Task: estimate the TASK result for Cs1 F6 I1 (R-3m).
Answer: computed band gap 5.14 eV

Task: estimate the HSE06+D3(BJ) result for Br1 Ir1 Se1 (Pmmn).
Answer: computed band gap 0.74 eV

Task: estimate the vdW-DF-C09 result for Co1 Nb2 (P-3m1).
Answer: computed band gap 0.00 eV

Q: What does HSE give for I1 Li1 Ni2 O6 (R3)?
A: The computed band gap is 3.82 eV.

Task: estimate the HSE result for ordered Sr0.75Ca0.25O (Pm-3m).
Answer: computed band gap 4.84 eV

Task: estimate the DD-RSH-CAM result for C7H3ClN2O2 (P-1) (under uniaxial strain of +1.6% in the [010] direction).
Answer: computed band gap 5.76 eV

Task: estimate the LDA result for CO2 (Pbcn) (at 4 GPa) (remark: doubtful: the pseudopotential, basis or grid may have caused an error).
Answer: computed band gap 7.02 eV

Task: estimate the HLE16 result for Al2 As4 In4 P1 Sb1 (Cm).
Answer: computed band gap 0.58 eV

Q: What does GW (G₀W₀@PBE) give for Si (C2/m) ((010) biaxial strain, ε = +2.4%)?
A: The computed band gap is 1.08 eV.
Measurements on unstrained Si (adamantine, Fd-3m) find a band gap of 1.12 eV (300 K).

Q: What does r2SCAN+D4 give for Ba2 Br2 Mg1 S2 (I4/mmm) ((001) biaxial strain, ε = +3.6%)?
A: The computed band gap is 3.23 eV.

Task: estimate the TPSS result for CsVF6 (F-43m).
Answer: computed band gap 3.50 eV

Q: What does HSE give for Cs2 I6 Mo1 (P-3m1) (at the lattice parameters of Cs2UI6) (remark: doubtful)?
A: The computed band gap is 0.61 eV.

Q: What does DD-r2SCANH give for CsAlAsH (P3m1) (+0.8% biaxial strain in the (0001) plane)?
A: The computed band gap is 3.08 eV.

Task: estimate the GGA-PBEsol result for Nb1 Ta2 W8 (C2/m) (pressure: 1.5 GPa).
Answer: computed band gap 0.00 eV

Q: What does GGA-PBEsol give for Rh1 Sn4 (P3121) (pressure: 2 GPa)?
A: The computed band gap is 0.00 eV.

Task: estimate the HSEsol result for IrCu2Al4 (Cmmm).
Answer: computed band gap 0.00 eV